Simulation summary

Formula, Space group, System, Method, Remark, Result
CsKZrS3, C2/c, "interstitial H, in the growth that favours it most", r2SCAN+rVV10 with HSE06 band edges, further charges may be stable, formation energy (EF = Eg/2) 1.02 eV
rhombohedral hafnium niobium carbide (HfNbC2), "R-3m, No. 166", "(10-14) facet, outermost layer HfNbC2, subsurface HfNbC2", r²SCAN, -, γ_surf 1.67 J m-2
orthorhombic Mg3SeS2, "Immm, No. 71", magnesium interstitial (Mg(i)), r2SCAN with HSE06 band edges, further charges may be stable, zero-phonon line for hole capture in charge state +1 2.90 eV; relaxation energy for hole capture in charge state +1 0.79 eV; mean phonon energy Eph for capture of a hole by the +1 charge state 35 meV; lower limit on the Huang–Rhys factor for hole capture by a center of charge +1 22.4; classical barrier for nonradiative hole capture in charge state +1 1.40 eV; PL peak position for radiative hole capture by the +1 charge state 2.11 eV
zinc-blende GaSb, F-43m, "Ga on Sb's site, in the growth that favours it most", r2SCAN+rVV10 with HSE06 band edges, further charges may be stable, formation energy E_f of the defect with charge 0 for a Fermi level at the top of the valence band 1.03 eV; formation energy E_f of the defect with charge -1 for a Fermi level at the top of the valence band 1.16 eV; formation energy E_f of the defect with charge -2 for a Fermi level at the top of the valence band 1.42 eV
monoclinic lithium beryllium nitride (LiBeN), "P21/c, No. 14", aluminum substitutional on beryllium (Al(Be)), r2SCAN with HSE06 band edges, -, zero-phonon line for hole capture in charge state 0 2.93 eV; relaxation energy for hole capture in charge state 0 1.04 eV; mean phonon energy Eph for capture of a hole by the 0 charge state 73 meV; lower limit on the Huang–Rhys factor for hole capture by a center of charge 0 14.2; classical barrier for nonradiative hole capture in charge state 0 0.86 eV; PL peak position for radiative hole capture by the 0 charge state 1.89 eV
monoclinic indium gallium zinc oxide (InGaZnO4), "P2/m, No. 10", "complex of an oxygen vacancy defect and an aluminum substitutional on gallium (v(O)–Al(Ga)), chemically ordered alloy", r²SCAN, -, metastable (2+/+) CTL above the VBM 1.80 eV; metastable (+/0) CTL above the VBM 1.19 eV
triclinic Ca2TiSnSi2O10, "P-1, No. 2", "oxygen vacancy defect (v(O)), Wyck. 2i, x/a = 0.27, y/b = 0.39, z/c = 0.6", HSE06, further charges may be stable, (2+/0) CTL above the VBM 3.69 eV; (2+/0) CTL below the CBM 1.36 eV
orthorhombic thallium iron selenide (TlFe2Se2), "Cmcm, No. 63", "(010) facet, outermost layer Tl, subsurface Se", r²SCAN, -, mean tensile surface stress (τ11 + τ22)/2 0.0 N/m
monoclinic AlNbO4, C2/m, interstitial O, HSE06, further charges may be stable, (+/0) CTL above the VBM 1.09 eV; (+/0) CTL below the CBM 3.58 eV; (0/2-) CTL above the VBM 2.52 eV; (0/2-) CTL below the CBM 2.15 eV
monoclinic magnesium phosphide (MgP4), "P21/c, No. 14", "(001) facet, outermost layer a half-occupied layer of P, subsurface Mg, from the bulk band edges", HSE06, -, E_vac − E_CBM 3.78 eV
monoclinic SiS2, "P21/c, No. 14", "neutral sulfur vacancy defect (v(S)), in the sulfur-rich limit, 4e position at fractional coordinates 0.25, 0.14, 0.49", r2SCAN+rVV10, -, ΔEf without atomic relaxation 3.46 eV; Δμ_tot 0.0 Bohr magnetons
Si0.867Ir0.133C, F-43m, random alloy, r²SCAN, -, "energy of mixing 149.1 meV per atom; ΔH_mix/[x(1 − x)] 2.581 eV per shared site; density ρ 4.82 g/cm^3; deviation from Vegard's law, (V − V_Vegard)/V_Vegard 1.0 %"